Simulation summary

| Compound | Case | Theory | Remark | Mean size of the quadrupole coupling C_Q of ⁶⁷Zn (over all) [MHz] | Mean size of the quadrupole coupling C_Q of ⁶⁷Zn (over the 23 bonded to 4 O) [MHz] |
|---|---|---|---|---|---|
| amorphous Ga-Zn oxide (Ga:Zn = 2:1) | 24 Zn atoms, defect-free, quenched sample 4 | r2SCAN with semicore states | such values missed their lab check; a learned potential made the glass | 20.4 | 19.4 |